DFT results

formula & symmetry & method & result \\
\hline
cesium lutetium molybdenum oxide CsLuMo$_{2}$O$_{8}$ & P-3m1 & r2SCAN & mean Bader charge (Cs) 0.91 e; mean Bader charge (Lu) 2.31 e; mean Bader charge (Mo) 2.73 e; mean Bader charge (O) -1.09 e \\
cesium rubidium sodium arsenide Cs$_{4}$RbNaAs$_{2}$ & P-6m2 & r2SCAN+rVV10 & mean Bader charge (Cs) 0.61 e; mean Bader charge (Rb) 0.66 e; mean Bader charge (Na) 0.75 e; mean Bader charge (As) -1.93 e \\